First-principles data

## Sb substituting for Si at the coincidence interface of tetragonal MoSi$_2$(110) with N-terminated wurtzite AlN(000-1), optimal segregation site, A = 0.71 nm² per solute, coincidence lattice of 4:9 surface meshes, azimuthal rotation 0.1°, AlN strained by -2.8% and -3.1%
r2SCAN results
remark: an idealized interface, with no sites tried inside the AlN
d$_{min}$(Sb-N) at the Sb solute: 2.11 Å
d$_{min}$(Sb-Mo) at the Sb solute: 2.72 Å
d$_{min}$(Sb-Si) at the Sb solute: 2.79 Å
Bader charge of the Sb solute: 0.20 e
Voronoi cell volume of the Sb solute: 18.1 Å3